Simulation summary

Crystal  Space group  Case  Method  Remark  Hole mass (harmonic mean over directions) [m_e]
In5Br4I  No. 12  +2.4% shear strain between [001] and [010]  PBEsol  doubtful  0.212